First-principles data

Ru migration along the Σ5 (210)[001] symmetric tilt grain boundary in fcc Rh
functional: GGA-PBEsol
remark: the same calculation in r2SCAN missed its lab check; not relaxed in its magnetic state
E_m of the Ru–vacancy complex on Rh sites, ∥ [001]: 1.37 eV